Simulation summary

Within GGA-PBEsol, Ga$_{5}$AlAs$_{5}$P (P3m1, trigonal) is found to have an E$_{f}$ of -0.33 eV/atom.
Within GGA-PBE, GeSi$_{2}$N$_{4}$ (Pm, monoclinic) (applied [010]–[100] shear of +1.5%) is found to have a CBM effective mass of 0.41 m_0.
Within GGA-PBE, TiVO$_{3}$ (R-3, rhombohedral) ((11-20) plane strained biaxially by +2%) is found to have a volume of 10.6 Å³/atom.
Within GGA-PBEsol, Cd$_{5}$S$_{2}$Se$_{2}$Te (R3m, rhombohedral) is found to have a volume of 27.9 Å³/atom.